Computed values

## zinc-blende HgSe, ε_biax = -2.4% in the (111) plane
DFT-PBEsol results
strain energy: 8.897 meV atom⁻¹
half-trace of the in-plane stress tensor (compression negative): -2.001 GPa